[LDA] Al₂BIn₂P₅(010) surface (Cm, #8), film thickness 5.8 Å: electron affinity = 5.1 eV
[SCAN] Al₆In₂N₁₂ScY₃ (P31m, #157) (remark: doubtful: it includes the strain energy of another functional's geometry): formation energy = -1.3 eV per atom
[r2SCAN] Cd₂HgSTe₂(010) surface (Imm2, #44), film thickness 8.9 Å: ionisation energy = 5.4 eV
[AM05] Ni₂Si₂Y (I4/mmm, #139), point defect Ag_{Ni}, 1-in-10 replacement: density of electronic states g(E) within roughly 0.4 eV on either side of the Fermi level = 0.569 states/eV per atom
[r2SCAN+rVV10] In2TeS (Pmn21), (100) surface, 4.2 Å film (remark: doubtful): calculated band gap = 1.2 eV
[PBEsol] TaNbAsP (Imm2) (remark: without LO-TO splitting): highest phonon wavenumber at q = 0 (without LO–TO splitting) = 382 1/cm
[PBEsol] zinc silicon nitride (R3m, #160), neutral point defect V_{Zn}, 28-site supercell: mean outward NN displacement Δr around the defect = -0.032 Å, displacement d_max of the most displaced host atom = 0.098 Å
[PBEsol] Mo₃TaW (Cm, #8): separation of the closest pair of atoms = 2.694 Å
[MACE-MPA-0 (machine-learned potential)] Cd2Zn4Se3Te3 (P3m1): Hill shear modulus = 18.15 GPa, aggregate Young's modulus Y (VRH) = 48.00 GPa, C11 = 70.63 GPa, C12 = 36.15 GPa, C13 = 26.50 GPa, C33 = 85.37 GPa
[PET-MAD-S 1.6 (machine-learned potential)] HfTi4N5 (R-3m), neutral Hf vacancy, 40-atom cell, from the pure elements: defect formation energy = 2.1 eV
[PBE+D3(BJ)] S₄SnV (C2/m, #12), isolated sheet, 1-layer: work function φ = 6.0 eV
[PBEsol] TiMoRe2 (Fm-3m), (110) surface, 6.6 Å film: density of electronic states g(E) within roughly 0.2 eV on either side of the Fermi level = 1.108 states/eV per atom